DFT results

formula; space group; case; method; γ_surf [J m-2]
cubic TaW; Fd-3m; (210) surface plane; r2SCAN; 3.40